Computed values

We ran r²SCAN+U on CsIn2NpCl6 (R3) and found that its net magnetic moment is 0.40 μB per atom. When Co1 Nb1 Ru1 Sc1 (F-43m, No. 216) is calculated with r²SCAN, the net magnetic moment is 0.28 μB per atom. We ran r²SCAN on Li1 Na3 O6 Ru1 Zn1 (C2, No. 5) and found that its net magnetic moment is 0.00 μB per atom. We ran r²SCAN+U on Co1 In2 Np1 O8 (C2/m, No. 12) and found that its net magnetic moment is 0.00 μB per atom. When Cs2 La1 O6 Pu1 (Fm-3m, No. 225) is calculated with r²SCAN+U, the net magnetic moment is 0.00 μB per atom. When Ca1 I1 Ni1 O6 (P312, No. 149) is calculated with r²SCAN, the net magnetic moment is 0.11 μB per atom. We ran r²SCAN on CaCu3Ga2Ta2O12 (Pn-3) and found that its net magnetic moment is 0.00 μB per atom. When Ca3 Sr11 (Immm, No. 71) is calculated with r²SCAN, the net magnetic moment is 0.00 μB per atom. We ran r²SCAN+rVV10 on Mn2GeTe4 olivine and found that its net magnetic moment is 0.00 μB per atom. When Li4 Np3 Pa1 Te8 (R-3m, No. 166) is calculated with r²SCAN+rVV10, the net magnetic moment is 0.88 μB per atom. We ran r²SCAN on Fe1 Sn1 (C2/m, No. 12) and found that its net magnetic moment is 1.23 μB per atom. We ran r²SCAN on Ba4 In1 O8 Re1 (Cmmm, No. 65) and found that its net magnetic moment is 0.00 μB per atom. When Br6 Os1 Pb1 (C2/c, No. 15) is calculated with r²SCAN+rVV10, the net magnetic moment is 0.00 μB per atom. We ran r²SCAN on Co1 Mn7 (Im-3m, No. 229) and found that its net magnetic moment is 0.71 μB per atom. When I6 Np1 Pd1 (C2/m, No. 12) is calculated with r²SCAN+rVV10, the net magnetic moment is 0.00 μB per atom. We ran r²SCAN+U on Br6 Ce1 Tl3 (P2_1/c, No. 14) and found that its net magnetic moment is 0.10 μB per atom.